Task: estimate the r2SCAN result for FeSiB (space group Cmcm) (no spin).
Answer: mass per unit volume 5.66 g cm⁻³, cohesive energy per atom 5.03 eV atom⁻¹ and electronic DOS g(EF) 0.551 per eV per atom